Computed values

When a SrMgPd2(11-20) slab (R-3m) (9.0 Å film) is calculated with DFT-r2SCAN (remark: doubtful), the DOS near EF (about ±0.2 eV) is 0.366 states/eV per atom.